Computed values

At the r²SCAN level, HfO2 with the monoclinic P21/c structure, N incorporated on 3.12% of anion sites, O-site vacancies (1.56%) providing charge compensation (σ = 0, Hf32O61N2 supercell) shows a tr(ε^S)/3 (static, relative) of 17.7, a smallest principal static relative permittivity, strain-clamped of 15.0, an intermediate principal component of the static permittivity tensor (clamped) of 18.5 and a largest eigenvalue of the static dielectric tensor at fixed strain of 19.5.

At the LDA level, Al/Ta co-substituted HfO2 (monoclinic, P21/c) with cation fractions of 6.25% and 6.25%, respectively (zero pressure, one Hf28Al2Ta2O64 SQS) shows a tr(ε^S)/3 (static, relative) of 18.0, a smallest principal static relative permittivity, strain-clamped of 14.8, an intermediate principal component of the static permittivity tensor (clamped) of 18.8 and a largest eigenvalue of the static dielectric tensor at fixed strain of 20.4.

According to r²SCAN+rVV10, tetragonal (P42/nmc) ZrO2:Ba with Ba at a cation-site fraction of 3.12% and compensating V_O at an O-site fraction of 1.56% (+2% biaxial strain relative to the polar phase's (111) plane, lowest-energy orientation for this phase, one Zr31BaO63 SQS cell) (remark: this method missed its lab check; the tetragonal cell is distorted, and is tetragonal only on average) has a tr(ε^S)/3 (static, relative) of 37.2, a static permittivity normal to the film at fixed strain, with its fourfold axis at about 55° to the film's normal of 28.8, a smallest principal static relative permittivity, strain-clamped of 23.3, an intermediate principal component of the static permittivity tensor (clamped) of 32.1 and a largest eigenvalue of the static dielectric tensor at fixed strain of 56.3.

According to r²SCAN+rVV10, the P21/c phase of ZrO2 (in-plane cell vectors of the polar phase's (001) plane scaled by -2% biaxial strain, own orientation of lowest energy) (remark: not checked against measurements) has a tr(ε^S)/3 (static, relative) of 18.8, a static ε^S_33 in the film frame, long axis along the normal and twofold axis in the plane of 16.0, a tr(ε_∞)/3 of 4.92, a smallest principal static relative permittivity, strain-clamped of 15.7, an intermediate principal component of the static permittivity tensor (clamped) of 19.8 and a largest eigenvalue of the static dielectric tensor at fixed strain of 20.9.

At the r²SCAN level, Hf0.5Zr0.5O2 with the monoclinic P21/c structure and 6.25% cationic substitution by Ti (+2% biaxial strain relative to the polar phase's (001) plane, lowest-energy orientation for this phase, one Hf15Zr15Ti2O64 SQS cell) (remark: not checked against measurements) shows a tr(ε^S)/3 (static, relative) of 20.3, a static permittivity normal to the film at fixed strain, with its long axis in the film's plane and its twofold axis in the film's plane of 23.6, a tr(ε_∞)/3 of 4.80, a smallest principal static relative permittivity, strain-clamped of 16.5, an intermediate principal component of the static permittivity tensor (clamped) of 20.6 and a largest eigenvalue of the static dielectric tensor at fixed strain of 23.8.

At the GGA-PBEsol level, tetragonal (P42/nmc) HfO2:Sc with Sc at a cation-site fraction of 6.25% and compensating V_O at an O-site fraction of 1.56% (0% biaxial strain relative to the polar phase's (111) plane, lowest-energy orientation for this phase, one Hf30Sc2O63 SQS cell) (remark: the same calculation in r2SCAN+rVV10 missed its lab check; the tetragonal cell is distorted, and is tetragonal only on average) shows a tr(ε^S)/3 (static, relative) of 29.7, a static permittivity normal to the film at fixed strain, with its fourfold axis at about 55° to the film's normal of 27.3, a smallest principal static relative permittivity, strain-clamped of 22.1, an intermediate principal component of the static permittivity tensor (clamped) of 28.6 and a largest eigenvalue of the static dielectric tensor at fixed strain of 38.4.

According to LDA, monoclinic (P21/c) ZrO2 with La on 12.5% of the cation sites and compensating vacancies on 3.12% of the O sites, with the dopants filling adjacent cation planes in turn, normal to the polar phase's b axis (stress-free, Zr28La4O62 cell) has a tr(ε^S)/3 (static, relative) of 21.0, a smallest principal static relative permittivity, strain-clamped of 18.5, an intermediate principal component of the static permittivity tensor (clamped) of 21.6 and a largest eigenvalue of the static dielectric tensor at fixed strain of 23.0.

According to r²SCAN+rVV10, monoclinic (P21/c) HfO2 with Ca on 3.12% of the cation sites and compensating vacancies on 1.56% of the O sites (clamped to the polar phase's (001) plane at +3% biaxial strain, in its own lowest orientation, one quasi-random Hf31CaO63 cell) (remark: not checked against measurements) has a tr(ε^S)/3 (static, relative) of 17.5, a static permittivity normal to the film at fixed strain, with its long axis in the film's plane and its twofold axis in the film's plane of 19.1, a tr(ε_∞)/3 of 4.50, a smallest principal static relative permittivity, strain-clamped of 15.0, an intermediate principal component of the static permittivity tensor (clamped) of 18.4 and a largest eigenvalue of the static dielectric tensor at fixed strain of 19.3.

At the r²SCAN+rVV10 with PBEsol's Born charges and ε∞ level, the perovskite compound KNbO3 ((001) film at +3% biaxial strain, space group Amm2, pseudocubic axes a ≤ b, single domain at 0 K and fixed strain) (remark: this method missed its lab check; the cell is polar, so this may be a frozen ferroelectric's response) shows a mean static dielectric constant ε_0 of 30.4, a total (electronic + ionic) out-of-plane dielectric constant of 58.9, a total (electronic + ionic) dielectric constant along a of 16.1, a b-axis static k value of 16.1 and a static permittivity parallel to the c axis of 58.9.

According to GGA-PBEsol, tetragonal (P42/nmc) Hf0.5Zr0.5O2:Gd with Gd at a cation-site fraction of 6.25% and compensating V_O at an O-site fraction of 1.56% (+2% biaxial strain relative to the polar phase's (111) plane, lowest-energy orientation for this phase, one Hf15Zr15Gd2O63 SQS cell) (remark: the same calculation in r2SCAN+rVV10 missed its lab check; the tetragonal cell is distorted, and is tetragonal only on average) has a tr(ε^S)/3 (static, relative) of 35.3, a static permittivity normal to the film at fixed strain, with its fourfold axis at about 55° to the film's normal of 35.8, a smallest principal static relative permittivity, strain-clamped of 21.2, an intermediate principal component of the static permittivity tensor (clamped) of 35.8 and a largest eigenvalue of the static dielectric tensor at fixed strain of 48.9.

According to r²SCAN, polar orthorhombic (Pca21) ZrO2 with Gd on 12.5% of the cation sites and compensating vacancies on 3.12% of the O sites ((111)-oriented film at 0% biaxial strain, single Zr28Gd4O62 special quasirandom structure) (remark: not checked against measurements; a more distorted form of the stress-free polar phase is lower) has a tr(ε^S)/3 (static, relative) of 27.1, a static dielectric constant perpendicular to the film plane at constant strain of 25.7, a tr(ε_∞)/3 of 4.86, a static dielectric constant along the long a axis at fixed strain of 21.4, a low-frequency dielectric constant along [010], clamped cell of 27.3 and a κ along the polar axis c (static, fixed strain) of 32.5.

According to r²SCAN+rVV10 with PBEsol's Born charges and ε∞, a rutile (101) TiO2/ZrO2 SL (1 and 1 cation planes in turn, stress-free, space group Pc, the ideal rutile cell's axes, single domain at 0 K and fixed strain) (remark: this method missed its lab check; the cell is polar, so this may be a frozen ferroelectric's response; undoped rutile TiO2 comes out much too soft) has a mean static dielectric constant ε_0 of 51.5, a static permittivity ε_⊥ perpendicular to the layers of 61.7, a total (electronic + ionic) dielectric constant along a of 46.0, a b-axis static k value of 52.6 and a static permittivity parallel to the c axis of 55.8.